amorphous Al2O3 sandwiched between W(110) electrodes with 6.2 additional O atoms/nm², Al atom (bonded to 4 O at 1.75 to 1.78 Å; 3.0 Å into the amorphous Al2O3 from the electrode's outer plane) in a stack
functional: LAK ΔSCF on r2SCAN geometries
remark: atoms' shifts narrowly missed their lab check; one small model of the interface; the stack has a lower, rebuilt form; the oxide's binding energies are probably too high
XPS binding energy of Al 2p with respect to the Fermi level, calibrated to a single experimental line: 75.49 eV

Al2O3 on In-terminated InAs(001), mean line of the regular Al atoms inside the amorphous Al2O3 in a stack
functional: PBEsol ΔSCF on HSE06 geometries
remark: one small model of the interface
E_VBM(InAs) − ECL(Al 2p), calibrated to one measured line: 74.34 eV

bilayer of a-ZrO2 on top of a-Al2O3, mean line of the regular Al atoms inside the amorphous Al2O3 in a stack
functional: r2SCAN ΔSCF on HSE06 geometries
remark: one small model of the interface
Al 2p peak position (binding energy, amorphous ZrO2 VBM at zero, calibrated to one experimental peak): 72.52 eV

epitaxial Al0.25Ga0.75N constrained to the in-plane lattice of its GaN(0001) substrate, mean line of the regular Al atoms inside the Al0.25Ga0.75N in a stack
functional: HSE06 ΔSCF
remark: one small model of the interface; the alloy is an ordered stand-in
E_VBM(GaN) − ECL(Al 2p), calibrated to one measured line: 71.57 eV

epitaxial Al0.5Ga0.5N constrained to the in-plane lattice of its GaN(0001) substrate, mean line of the regular Al atoms inside the Al0.5Ga0.5N in a stack
functional: PBEsol ΔSCF on HSE06 geometries
remark: one small model of the interface; the alloy is an ordered stand-in
E_VBM(GaN) − ECL(Al 2p), calibrated to one measured line: 72.52 eV

Al2O3 on As-terminated In0.5Ga0.5As(001), mean line of the regular Al atoms inside the amorphous Al2O3 in a stack
functional: PBEsol ΔSCF on HSE06 geometries
remark: one small model of the interface; the alloy is an ordered stand-in
E_VBM(In0.5Ga0.5As) − ECL(Al 2p), calibrated to one measured line: 75.85 eV

MIM structure with a monoclinic HfO2(010) dielectric, TiN(001) electrodes and 3.7 × 10¹⁴ cm⁻² of excess O, added Al atom (bonded to 5 O at 1.80 to 1.98 Å; 3.3 Å into the monoclinic HfO2(010) from the electrode's outer plane) at Al on Hf's site (3.3 Å into the monoclinic HfO2(010) from the electrode's outer plane) in a stack
functional: LAK ΔSCF on r2SCAN geometries
remark: atoms' shifts narrowly missed their lab check; one small model of the interface; the oxide's binding energies are probably too high
XPS binding energy of Al 2p with respect to the Fermi level, calibrated to a single experimental line: 74.92 eV

amorphous Al2O3 on single-layer WSe2, mean line of the regular Al atoms inside the amorphous Al2O3 in a stack
functional: PBEsol ΔSCF on HSE06+D3(BJ) geometries
remark: one small model of the interface
core-level Al 2p binding energy (from the valence band maximum of monolayer WSe2, calibrated to one measured line): 74.52 eV

TiN(001)/a-Al2O3/TiN(001) stack, Al atom (bonded to 5 O at 1.76 to 2.13 Å; 4.0 Å into the amorphous Al2O3 from the electrode's outer plane) in a stack
functional: PBEsol ΔSCF on r2SCAN geometries
remark: atoms' shifts narrowly missed their lab check; one small model of the interface; the stack has a lower, rebuilt form; the oxide's binding energies are probably too high
XPS binding energy of Al 2p with respect to the Fermi level, calibrated to a single experimental line: 75.81 eV

TiN(111)–Hf0.5Zr0.5O2–TiN(111) sandwich structure with Hf0.5Zr0.5O2 in the orthorhombic phase, added Al atom (bonded to 2 N at 1.98 to 2.29 Å, 2 Ti at 2.98 to 3.10 Å and 2 Zr at 2.99 to 3.12 Å; in the electrode's outer plane that the polarization points towards) at Al on Ti's site (in the electrode's outer plane that the polarization points towards) in a stack
functional: LAK ΔSCF on r2SCAN geometries
remark: atoms' shifts narrowly missed their lab check; one small model of the interface; includes a wider rearrangement of the stack; atoms move off their sites; the stack's own moments are left out; the oxide's binding energies are probably too high
XPS binding energy of Al 2p with respect to the Fermi level, calibrated to a single experimental line: 73.28 eV

amorphous Al2O3 between TaN(001) electrodes with 4.8 more O per nm², Al atom (bonded to 6 O at 1.88 to 2.05 Å; 3.9 Å into the amorphous Al2O3 from the electrode's outer plane) in a stack
functional: LAK ΔSCF on r2SCAN geometries
remark: atoms' shifts narrowly missed their lab check; one small model of the interface; the stack has a lower, rebuilt form; the oxide's binding energies are probably too high
XPS binding energy of Al 2p with respect to the Fermi level, calibrated to a single experimental line: 75.75 eV

amorphous Al2O3 sandwiched between Mo(110) electrodes with 6.2 additional O atoms/nm², Al atom (bonded to 4 O at 1.72 to 1.83 Å; 5.0 Å into the amorphous Al2O3 from the electrode's outer plane) in a stack
functional: PBEsol ΔSCF on r2SCAN geometries
remark: atoms' shifts narrowly missed their lab check; one small model of the interface; the stack has a lower, rebuilt form; the oxide's binding energies are probably too high
XPS binding energy of Al 2p with respect to the Fermi level, calibrated to a single experimental line: 75.17 eV

amorphous Al2O3 on amorphous SiO2, mean line of the regular Al atoms inside the amorphous Al2O3 in a stack
functional: r2SCAN ΔSCF on HSE06 geometries
remark: one small model of the interface
Al 2p peak position (binding energy, amorphous Al2O3 VBM at zero, calibrated to one experimental peak): 72.88 eV

Ti3AlC(001)/a-HfO2/Ti3AlC(001) stack, Al atom (bonded to 8 Ti at 2.75 to 3.11 Å and 2 Hf at 3.01 to 3.22 Å; in the electrode's outer plane) in a stack
functional: r2SCAN ΔSCF
remark: atoms' shifts narrowly missed their lab check; one small model of the interface; the stack's own moments are left out
XPS binding energy of Al 2p with respect to the Fermi level, calibrated to a single experimental line: 71.90 eV